Calculated properties

compound & symmetry & case & functional & remark & result \\
\hline
Y4IrIn & #216 & Mössbauer hyperfine parameters of 193Ir & r2SCAN meta-GGA & - & Mössbauer quadrupole splitting of iridium 4.41 mm/s; V_zz at the Ir nucleus 28.6 ×10²¹ V/m²; EFG asymmetry (Ir) 0.00 \\
Ba3Sc2O7 & #139 & - & r2SCAN meta-GGA & - & magnon stiffness constant D 1000 meV Å²; exchange stiffness 4.2 pJ/m \\
Hf3Rh5 on an In2AsP (001) substrate & - & - & r2SCAN with HSE06 band edges & this method failed its lab check & electron injection barrier -0.12 eV \\
Sb2Se3 (101) (Pnma)/Cu3NbS4 (110) (P-43m) junction & - & - & r2SCAN+rVV10 & - & work of separation W_sep 0.27 J/m2; potential step due to the interface dipole -1.93 eV \\
SnTa3S6 & #193 & - & HSE06 + spin-orbit coupling & - & S_c (undoped, 300 K) 4 μV/K \\
cubic indium sesquioxide & - & P interstitial (P_i) & r2SCAN with HSE06 band edges & - & ε(+1/0) − E_v 2.57 eV \\
CdSn0.5Si0.5P2 & #122 & random-alloy phase & HSE06 hybrid DFT & - & theoretical bandgap bowing coefficient b 0.70 eV \\
NiRuRhIr & #160 & - & r2SCAN meta-GGA & - & V_zz at the Ir nucleus 4.08 ×10²¹ V/m²; EFG asymmetry (Ir) 0.00 \\
BaAg2ZrS4 & #23 & - & r2SCAN+rVV10 & - & one-dimensional rms displacement of Ag atoms at 0 K 0.054 angstrom; one-dimensional rms displacement of Ba atoms at 0 K 0.043 angstrom; one-dimensional rms displacement of Zr atoms at 0 K 0.043 angstrom; one-dimensional rms displacement of S atoms at 0 K 0.058 angstrom \\
CsMn(CN)3 & Fm-3m & - & r2SCAN meta-GGA & - & DOS(E_F) 0.20 per eV per atom \\
SrNi2Cu & #166 & - & r2SCAN meta-GGA & - & Curie point 33 K; mean-field transition temperature T_MF 66 K; paramagnetic Curie temperature θ_p 66 K; bandwidth of spin-wave excitations 296 meV \\
Mn2CuSnGe & #51 & - & r2SCAN + spin-orbit coupling & - & m_orb(Ge) for M ∥ b -0.001 μ_B; orbital contribution to the Ge magnetic moment with spins oriented along the a axis 0.003 μ_B \\
BiSiSe3 & #148 & H interstitial (H_i) & DD-RSH-CAM & - & ε(+1/-1) − E_v 0.69 eV; E_c − ε(+1/-1) 0.70 eV \\
Sc5PdPt2 & Pbam & - & r2SCAN meta-GGA & - & V_zz at the Pt nucleus 27.2 ×10²¹ V/m²; EFG asymmetry (Pt) 0.95 \\
rutile titania & - & Ru-for-Ti substitution (RuTi) & r2SCAN with HSE06 band edges & - & ε(+1/0) − E_v 1.72 eV; E_c − ε(+1/0) 1.67 eV; ε(0/-1) − E_v 2.18 eV; E_c − ε(0/-1) 1.20 eV; ε(-1/-2) − E_v 2.49 eV; E_c − ε(-1/-2) 0.89 eV \\
Mg3PtIn & #59 & - & r2SCAN meta-GGA & - & V_zz at the Pt nucleus 7.50 ×10²¹ V/m²; EFG asymmetry (Pt) 0.81 \\